Pd5Ba2B4 in C2/m, Ga_B defect (9-fold site), 1 in 12; GGA-PBEsol; density of states within about 0.4 eV of the Fermi energy: 0.320 states/eV per atom
SnIr2B2 in I4/mmm; r²SCAN; density of states within about 0.4 eV of the Fermi energy: 0.308 states/eV per atom
Ba2CuO3 in Immm, Ce substituting for Ba, 1 in 10; LDA+SOC; density of states within about 0.4 eV of the Fermi energy: 0.369 states/eV per atom
Pd3Cu2AuPt2 in C2/m; r²SCAN; density of states within about 0.4 eV of the Fermi energy: 0.844 states/eV per atom
β′-Mg9Si5, Ge_Si defect (site 2 of 3), 1 in 10; r²SCAN; density of states within about 0.4 eV of the Fermi energy: 0.066 states/eV per atom
ordered Hf2In0.5Ga0.5 in P4/mcc, neutral Hf_Ga defect, 24-atom cell; r²SCAN; density of states within about 0.4 eV of the Fermi energy: 0.740 states/eV per atom
TiW2HfO8 in Imm2; r²SCAN; density of states within about 0.4 eV of the Fermi energy: 0.382 states/eV per atom
MoW4Nb in Amm2; r²SCAN; density of states within about 0.4 eV of the Fermi energy: 0.403 states/eV per atom
Sr2Rh4Sn3Sb in P-4m2; GGA-PBEsol; density of states within about 0.4 eV of the Fermi energy: 0.560 states/eV per atom
B2 CdAg; rSCAN; density of states within about 0.4 eV of the Fermi energy: 0.248 states/eV per atom
In9Ir2Ba in P6/mmm, Ru_Ir defect, 1 in 4; BLYP; density of states within about 0.4 eV of the Fermi energy: 0.271 states/eV per atom
SnPt3Se8 in P-3m1, Nb substituting for Pt (site 1 of 2), 1 in 9; rVV10; density of states within about 0.4 eV of the Fermi energy: 0.272 states/eV per atom